Simulation summary

Compound & Symmetry & Functional & Average nearest-neighbor distance around Al (CN = 4) [Å] \\
\hline
ordered In$_{0.25}$Al$_{0.25}$Ga$_{0.5}$P$_{0.5}$Sb$_{0.5}$ & P1 & r2SCAN & 2.532 \\
ordered Al$_{0.5}$Ga$_{1.5}$SSe$_2$ & P1 & r2SCAN & 2.369 \\